First-principles data

An O atom (of a hydroxyl; neighbours Ga at 1.87 Å (which has 4 O), Ga at 1.91 Å (4 O); H at 0.988 Å; 0.99 Å from the defect) at two interstitial H from a split H2 (charge 0; as one H on metal and a hydroxyl; the metals nearest to either H are Ga at 1.6 Å, Ga at 2.4 Å, Ga at 2.5 Å, Zn at 2.8 Å and Ga at 3.0 Å) in non-crystalline Ga-Zn oxide of metal composition Ga:Zn = 5:1 was studied in LAK on r²SCAN geometries (remark: such values missed their lab check; a learned potential made the glass), where its C_Q (e²qQ/h) of ¹⁷O equals 7.28 MHz and its quadrupole asymmetry parameter η equals 0.54.
the reaction Ni(cyclo[C(CHCH3)CHCHCHCH])(EtCp)* → Ni(EtCp)* + cyclo[C(CHCH3)CHCHCHCH]* on Al-terminated Ni2Al3(10-11) was studied in harmonic transition-state theory on r²SCAN+rVV10//rev-vdW-DF2 (remark: the same calculation in rev-vdW-DF2 missed its lab check on barriers), where its log10 k_fwd (s⁻¹) at 200 °C equals 9.2, its log10 k_fwd (s⁻¹) at 300 °C equals 9.8, its log10 k_fwd (s⁻¹) at 400 °C equals 10.3 and its common logarithm of the rate constant of the back reaction in s⁻¹ per site, at 300 °C and unit coverages equals 0.4.
Within LAK on r²SCAN geometries, an O atom (bonded to 2 In and 2 Zn; 3.31 Å from the defect) at an O vacancy (charge 0; the missing O was bonded to 2 In and 2 Zn; nearest metals In at 1.6 Å, Zn at 1.9 Å, In at 2.2 Å, Zn at 2.7 Å and In at 3.8 Å) in non-crystalline In-Zn oxide of metal composition In:Zn = 5:1 (remark: such values missed their lab check; a learned potential made the glass; it may ionize in a larger cell) is found to have a C_Q (e²qQ/h) of ¹⁷O of 1.17 MHz.
Within HSE06 on r²SCAN geometries, an O atom (bonded to 1 In, 1 Ga and 1 Zn; to 1 In, 1 Ga and 2 Zn without the defect; 3.16 Å from the defect) at interstitial H (charge -1; as H on metal; nearest metals Ga at 1.7 Å, In at 1.9 Å, In at 2.3 Å, Zn at 3.2 Å and Ga at 3.5 Å) in amorphous In-Ga-Zn oxide (In:Ga:Zn = 3:1:2) (remark: such values missed their lab check; a learned potential made the glass; usually not the lowest form at this charge; the sign means little, as η is near 1) is found to have a C_Q (e²qQ/h) of ¹⁷O of 4.68 MHz.
Within HSE06 ΔSCF on r²SCAN geometries, an In atom (with a share of the trapped electrons; neighbours O at 2.15, 2.23, 2.24, 2.26 and 2.61 Å; nearest metal In at 3.12 Å; 4.34 Å from the defect) at interstitial H (charge -1; as a hydroxyl; nearest metals Ga at 2.5 Å, In at 2.6 Å, Zn at 2.6 Å, Zn at 3.0 Å and In at 3.1 Å) in amorphous InGaZnO_x (In/Ga/Zn molar ratio 3/2/1) (remark: not checked against measurements; a learned potential made the glass; it may ionize in a larger cell; metals trap two of the electrons, and in HSE06 such forms are almost never as stable as charge +1; includes a lasting rearrangement of the glass; without the cell's charged background, about 0.2 eV higher per unit of positive charge) is found to have an In 3d binding energy relative to the average for indium in the defect-free film of -0.36 eV.
AlCl2I adsorbed on the ZrAl3(110) surface, D0₂₃ structure, Al-terminated was studied in r²SCAN+rVV10//rev-vdW-DF2 (remark: the same calculation in rev-vdW-DF2 missed its lab check on binding energies), where its adsorption Gibbs free energy ΔG_ads(T, p) at T = 200 °C and p = 10 Pa, harmonic approximation equals -1.12 eV, its adsorption Gibbs free energy ΔG_ads(T, p) at T = 300 °C and p = 10 Pa, harmonic approximation equals -0.85 eV and its adsorption Gibbs free energy ΔG_ads(T, p) at T = 400 °C and p = 10 Pa, harmonic approximation equals -0.59 eV.
t-Hf0.5Zr0.5O2 (P42/nmc) (-2% biaxial strain relative to the polar phase's (101) plane, lowest-energy orientation for this phase, one Hf16Zr16O64 SQS cell) was studied in DFT (LDA) (remark: the same calculation in r2SCAN+rVV10 missed its lab check), where its energy difference from the polar Pca2_1 film, E − E_film(Pca2_1) equals 37.1 meV per formula unit.
The Cl–Li complex (Cl_O–Li_Ga) in beta-Ga2O3 (charge 0, spin 1/2, on the Ga site with 4 O at a mean 1.84 Å and the O site with 3 Ga at a mean 1.91 Å, about C1 symmetry, nucleus: Cl with 1 Li at 2.27 Å and 2 Ga at 2.33 to 2.35 Å, part of the defect, 3.01 Å from the atom with the most spin) was studied in hybrid DFT (HSE06) (remark: the isotropic part lacks core polarization; in a test radical the isotropic part was over 25% off the all-electron value), where its ³⁵Cl A-tensor eigenvalue with the smallest absolute value equals -0.69 MHz, its intermediate-magnitude principal value of the ³⁵Cl hyperfine tensor equals -0.70 MHz and its largest-magnitude principal value of the ³⁵Cl hyperfine tensor equals 7.23 MHz.
Within RPBE ΔSCF on r²SCAN+rVV10 geometries, an O atom (bonded to C and Ti) of intact adsorbed Ti(OMe)4 on bare Rh(111) (coverage 1.01 per nm²) (remark: its lab check passed, but had no case like this) is found to have an O 1s binding energy (referenced to the Fermi level, calibrated to one measured line) of 530.74 eV.
Within hybrid DFT (HSE06), Tc substituting for Ti in tetragonal SrTiO3 (I4/mcm) (total magnetic moment 1 μB for q = +2 and 2 μB for q = +1) (remark: depends on the cell's size; may include a distortion of the host itself) is found to have a double donor level (+1/+2) above Ev of 1.45 eV and a double donor level (+1/+2) below Ec of 1.90 eV.
Within binary-encounter-Bethe (BEB) theory on G0W0 levels//ωB97X-D3(BJ), gaseous Ga(O)H (name: hydridooxogallium) (remark: this method missed its lab check) is found to have a maximum total electron-impact ionization cross section of 5.56 Å².
Within r²SCAN+rVV10, the band of the antisymmetric C-H stretch of CH2 bonded to C and Si (mixed with the C-H stretch of CH2 bonded to two C; one mode per cell) at the reacting site before the step O-H* + O-Si(nPr)Cl2* → (O)2Si(nPr)Cl* + HCl (earlier: Si(nPr)Cl3 binds at O-H and loses Cl as HCl) on amorphous SiO2 slab bearing 4.1 OH per square nanometer of surface (A_cell = 1.5 nm²) (remark: one small patch, and a learned potential made the glass) is found to have a ⟨d⟩ of the stretching bonds of 1.098 Å, a k∥ (Cartesian, interatomic, along the bond) of 29.1 eV/Å² and a portion of the band attributable to the stated motion of 65 %.
Within hybrid DFT (HSE06), C on O's site in hexagonal La2O3 (P-3m1) (net spin 2 μB at charge +2 and 1 μB at charge +1) (remark: one charge is never the lowest (negative U); the host also self-traps holes; such values missed their lab check) is found to have a 0 K emission peak width (FWHM) for capture of a VBM hole by the +1 charge state of 0.44 eV.
H_i near the HfO2/GaN(0001) interface (z = 3.9 Å into the a-HfO2 from interface 1, GaN Ga face (0001) against amorphous HfO2, coordination 1 O (q = +1) and 3 Hf (q = -1)) was studied in TASK (remark: one site in one model; shallow levels aren't counted; includes a wider rearrangement of the stack), where its stable charge state q for EF anywhere in the GaN band gap equals 1 e.
Within ωB97M-V/SMD//B3LYP-D4, F⁻(aq) with NH4⁺(aq) cleaving the Si-Si bond of SiH(OH)-Si on an edge of a ten-atom silicon cluster capped with H modelling a (100) surface (associative reaction path, 1 M etchant as a preformed complex, 3 added explicit waters) (remark: this method missed its lab check) is found to have a product-complex free energy at 25 °C, referenced to the free reactants of -51.2 kJ mol⁻¹.
Within hybrid DFT (HSE06), a substitutional Sb impurity in cubic diamond (C) (charge 0, spin 1/2, about C3v symmetry, nucleus: C with 4 C at 1.54 to 1.55 Å, 4.37 Å from the atom with the most spin, mean of 3 alike) (remark: the cell is far too small for this state) is found to have a carbon-13 contact hyperfine coupling of 26.8 MHz, a dipolar part of the ¹³C hyperfine interaction, (A∥ − A_iso)/2 of 0.08 MHz, a site spin magnetisation (Voronoi-cell integration) of 0.005 electrons and a site-projected net spin of s character (PAW sphere) of 0.003 electrons.